Computed values

BaSn(PO4)2 [C2/m], neutral O vacancy, site 4i at 0.24 0 0.56, O-rich | r²SCAN | E_f: 4.20 eV